First-principles data

When Ga5AlAs4Bi2 [P3m1] is calculated with DFT-PBEsol, the VRH shear modulus G is 26.81 GPa, the E$_{VRH}$ is 69.50 GPa, the elastic modulus C$_{11}$ is 92.55 GPa, the elastic modulus C$_{12}$ is 41.87 GPa, the elastic modulus C$_{13}$ is 31.85 GPa and the elastic modulus C$_{33}$ is 115.5 GPa.

We ran DFT-PBEsol on NaLiRaSnSe$_{4}$ [I-4] and found that its mean atomic volume is 28.4 Å3/atom.

As measured, BeTe (zinc blende, F-43m) has a smallest direct gap of 4.1 eV (300 K, optical reflection). We ran RS-DDH on BeTe [P42/mnm] and found that its calculated E$_{g}$^dir is 3.051 eV.

When Ge$_{3}$Si$_{2}$C [P3m1] is calculated with DFT-PBEsol, the elastic-constant Debye temperature T$_{D}$ is 455.8 K.